Task: estimate the r²SCAN+rVV10 result for a (110)-oriented surface of Fe5Co4Pd intermetallic [P4/m, #83] (9.0 Å thick film).
Answer: WF 4.12 eV